## ordered Ta0.25Nb0.75P [P1], neutral niobium vacancy (site 3 of 4), periodic cell with 32 atoms
DFT-r2SCAN results
theoretical ε(lowest unoccupied) − ε(highest occupied): 0.000 eV

## La5Lu3Si8O28 [P1]
r2SCAN+D3(BJ)-ATM results
⟨ε_∞⟩: 3.353
long-wavelength refractive index n_∞ averaged over polarisation directions: 1.831

## In2GaBAs4 [Pmm2], sulfur dopant on an arsenic site (next to 2 B), 1/16 substitution
PBEsol+D3 results
remark: doubtful: it includes the strain energy of another functional's geometry
substitution energy E_sub: -0.9 eV

## VSn2TaTe2Se6 [Pm]
PET-OMat-S (machine-learned potential) results
remark: doubtful: it includes the strain energy of another functional's geometry
VSn2TaSe8–VSn2TaTe8 mixing energy (P2/m endmembers as reference): -2.904 meV atom⁻¹

## HfPtGe [Pnma], (001) surface plane, 15.3 Å thick film
HISS+SOC results
surface formation energy: 2.4 J m-2

## Ba2Bi2O2Te3 [C2/m], (010) surface plane, 6.5 Å thick film
r2SCAN+D3(BJ) results
surface formation energy: 0.8 J m-2

## MgTiAuAg [F-43m], (110) surface plane, 9.1 Å thick film
GAM results
work function: 3.9 eV

## CaPuO4 [R-3m], (11-20) surface plane, 7.7 Å thick film
DFT-PBEsol results
max. atomic spin moment m_s: 2.299 μ_B

## Ba3RuFe2O9 [P-3m1], neutral iron vacancy, periodic cell with 30 atoms
DFT-r2SCAN results
electronic density of states near the Fermi level (within about 0.4 eV): 0.282 states/eV per atom
spin polarisation in the vicinity of the Fermi level: 80.81 %
net μ_spin per cell: 16 μ_B
max. atomic spin moment m_s: 3.732 μ_B

## HfIrIn [P-62m], (10-10) surface plane, 15.5 Å thick film
HSEsol results
work function: 4.3 eV

## ScPd2Zn3 [P6/mmm]
DFT-r2SCAN results
cell length a: 5.077 Å
unit cell dimension c: 4.298 Å

## La2Sb [P4/nmm], (101) surface plane, 8.2 Å thick film
r2SCAN+SOC results
electronic density of states near the Fermi level (within about 0.2 eV): 1.144 states/eV per atom

## ZnGa4As4S [R3m], (11-20) surface, 6.0 Å film
DFT-r2SCAN results
CBM depth below vacuum: 4.7 eV

## Cs2TiClBr5 [I4mm], (100) surface plane, 3.7 Å thick film
DFT-r2SCAN results
surface formation energy: 0.1 J m-2

## Sc2PBi [R3m], neutral scandium vacancy (site 1 of 2), periodic cell with 28 atoms
N12 results
electronic density of states near the Fermi level (within about 0.4 eV): 0.635 states/eV per atom

## AuAgCuIn [P3m1], (11-20) surface, 4.5 Å film
DFT-PBEsol results
surface formation energy: 0.9 J m-2